Computed values

r2SCAN gives a Zn atom (neighbours O at 1.87, 1.96, 2.04, 2.07 and 2.45 Å; nearest metal Zn at 2.74 Å; 3.59 Å from the defect) at interstitial H (charge +1; as a hydroxyl; nearest metals Zn at 2.2 Å, Zn at 2.3 Å, Zn at 2.4 Å, Zn at 2.5 Å and Zn at 2.6 Å) in amorphous indium-zinc oxide (1:5 In:Zn) (remark: not checked against measurements; a learned potential made the glass; without the cell's charged background, about 0.2 eV higher per unit of positive charge; with the core hole its sign may differ) an initial-state Zn 1s binding-energy shift (relative to its element's mean in the defect-free film) of -0.02 eV and an initial-state Zn 1s binding-energy shift (relative to the same atom without the defect) of 0.35 eV.